[r2SCAN+rVV10] cubic YPd3S4 in Pm-3n: formation energy = -1.1 eV per atom
[r2SCAN+rVV10] BiScSe3 in Pnma: formation energy = -1.2 eV per atom
[DFT-PBEsol] Ca3Pt2Ge3 in Cmcm: formation energy = -0.9 eV per atom
[r2SCAN+U] rhombohedral lithium zinc vanadate in R3: formation energy = -2.3 eV per atom
[DFT-r2SCAN] monoclinic Li3CrV2O6 in C2/m: formation energy = -2.5 eV per atom
[DFT-r2SCAN] tetragonal Tb2OsAl4Si2 in I4/mmm: formation energy = -0.7 eV per atom
[DFT-PBEsol] tetragonal Ba2IrO4 in I4/mmm: formation energy = -2.0 eV per atom
[r2SCAN+rVV10] tetragonal CuMg2GaTe4 in I-42m: formation energy = -0.6 eV per atom